First-principles data

gas-phase dissociative ionization e⁻ + InCl3(PMe3) → InCl2(PMe3)⁺ + Cl + 2 e⁻ | B2GP-PLYP-D3(BJ)//ωB97X-D3(BJ) (remark: not checked against measurements) | thermochemical threshold at 0 K 10.33 eV
dissociative electron capture by gaseous CrO2(OH)2 to form the CrO2(OH)⁻ anion and neutral OH | B2GP-PLYP-D3(BJ)//ωB97X-D3(BJ) (remark: not checked against measurements; the double hybrid and the other functionals disagree) | thermochemical threshold at 0 K 2.34 eV
the gas-phase ion-pair formation e⁻ + nBu → CH3CH2CH2CH⁺ (rearranged) + H⁻ + e⁻, parent molecule: butyl radical | ωB97M-V//ωB97X-D3(BJ) (remark: not checked against measurements) | thermochemical threshold at 0 K 9.93 eV
gas-phase dissociative electron attachment e⁻ + SiMe3(OMe) → SiMe2(OMe) + CH3⁻ | r2SCAN-D4//ωB97X-D3(BJ) (remark: not checked against measurements) | thermochemical threshold at 0 K 3.78 eV
gas-phase ion-pair formation e⁻ + AlH(NMe2) → AlH⁺ + NMe2⁻ + e⁻ | B2GP-PLYP-D3(BJ)//ωB97X-D3(BJ) (remark: not checked against measurements) | thermochemical threshold at 0 K 10.20 eV
the gas-phase dissociative electron attachment e⁻ + MoMe5 → MoMe4 + CH3⁻ | B2GP-PLYP-D3(BJ)//ωB97X-D3(BJ) (remark: not checked against measurements) | thermochemical threshold at 0 K 1.39 eV
gas-phase dissociative ionization e⁻ + AlMe(NH3) → AlMe + NH3⁺ + 2 e⁻ | ωB97M-V//ωB97X-D3(BJ) (remark: not checked against measurements) | thermochemical threshold at 0 K 10.51 eV
gas-phase ion-pair formation e⁻ + GaF3(thf) → GaF2(thf)⁺ + F⁻ + e⁻, thf: tetrahydrofuran | PBE0-D3(BJ)//ωB97X-D3(BJ) (remark: not checked against measurements) | thermochemical threshold at 0 K 8.99 eV
dissociative electron capture by P(NH2)3 in the gas phase giving P(NH2)2 + NH2⁻ | B2GP-PLYP-D3(BJ)//ωB97X-D3(BJ) (remark: not checked against measurements) | thermochemical threshold at 0 K 2.78 eV
the gas-phase dissociative ionization e⁻ + LuF2 → LuF + F⁺ + 2 e⁻ | CCSD(T)//ωB97X-D3(BJ) (remark: not checked against measurements) | thermochemical threshold at 0 K 23.03 eV
the gas-phase dissociative ionization e⁻ + WSCl4 → WSCl3 + Cl⁺ + 2 e⁻ | r2SCAN-D4//ωB97X-D3(BJ) (remark: not checked against measurements) | thermochemical threshold at 0 K 16.15 eV
the gas-phase ion-pair formation e⁻ + MoF5(NHtBu) → MoF4(NHtBu)⁺ + F⁻ + e⁻ | r2SCAN-D4//ωB97X-D3(BJ) (remark: not checked against measurements) | thermochemical threshold at 0 K 8.67 eV
gas-phase dissociative ionization e⁻ + V(OMe) → V⁺ + OCH3 + 2 e⁻ | r2SCAN-D4//ωB97X-D3(BJ) (remark: not checked against measurements) | thermochemical threshold at 0 K 10.74 eV
gas-phase ion-pair formation e⁻ + Hacac → CH3C(CH)OH⁻ + CH3CO⁺ + e⁻, parent molecule: acetylacetone (enol) | r2SCAN-D4//ωB97X-D3(BJ) (remark: not checked against measurements) | thermochemical threshold at 0 K 10.70 eV
the gas-phase ion-pair formation e⁻ + AlH(OEt) → AlH⁻ + OEt⁺ (rearranged) + e⁻ | r2SCAN-D4//ωB97X-D3(BJ) (remark: not checked against measurements) | thermochemical threshold at 0 K 9.56 eV
the gas-phase dissociative ionization e⁻ + C2H3F → C2H3 + F⁺ + 2 e⁻, parent molecule: fluoroethylene | PBE0-D3(BJ)//ωB97X-D3(BJ) | thermochemical threshold at 0 K 22.67 eV
gas-phase electron-impact dissociative ionization e + SiHCl3 → SiHCl2⁺ + Cl + 2e | r2SCAN-D4//ωB97X-D3(BJ) (remark: not checked against measurements) | thermochemical threshold at 0 K 12.53 eV
the gas-phase dissociative ionization e⁻ + Zr(CF3)(OMe)3 → Zr(OMe)3⁺ + CF3 + 2 e⁻ | PBE0-D3(BJ)//ωB97X-D3(BJ) (remark: not checked against measurements) | thermochemical threshold at 0 K 8.95 eV
gas-phase dissociative ionization e⁻ + n-C3F7OCH3 → CH3OCF2CFCF3⁺ (rearranged) + F + 2 e⁻, parent molecule: heptafluoropropyl methyl ether | B2GP-PLYP-D3(BJ)//ωB97X-D3(BJ) (remark: this method's mean absolute error is over its lab check's limit) | thermochemical threshold at 0 K 12.47 eV
gas-phase DEA reaction TaHF3 + e⁻ → TaHF2 + F⁻ | B2GP-PLYP-D3(BJ)//ωB97X-D3(BJ) (remark: not checked against measurements; a ground state's spin is unsure) | thermochemical threshold at 0 K 2.67 eV
reaction HfCl2(OH)(g) + e⁻ → HfCl(OH)⁺(g) + Cl⁻(g) + e⁻ | r2SCAN-D4//ωB97X-D3(BJ) (remark: not checked against measurements) | thermochemical threshold at 0 K 8.70 eV
TaH3 + H⁺ + 2e⁻ channel in the electron ionization of gas-phase TaH4 | PBE0-D3(BJ)//ωB97X-D3(BJ) (remark: not checked against measurements) | thermochemical threshold at 0 K 16.54 eV
gas-phase electron-impact dissociative ionization e + YOBr → YBr⁺ + O + 2e | CCSD(T)//ωB97X-D3(BJ) (remark: not checked against measurements) | thermochemical threshold at 0 K 13.22 eV
the gas-phase ion-pair formation e⁻ + SiCl2BrI → SiCl2I⁺ + Br⁻ + e⁻ | B2GP-PLYP-D3(BJ)//ωB97X-D3(BJ) (remark: not checked against measurements) | thermochemical threshold at 0 K 8.08 eV